scalar-relativistic r2SCAN run on neutral C atom interacting with a neutral I atom in vacuum, lowest state found, V(r)/(Z_1Z_2e²/4πε_0r) (remark: not checked against measurements) finished: screening function at an interatomic distance of 1.8 Å = -0.000989, screening function at an interatomic distance of 2 Å = -0.00137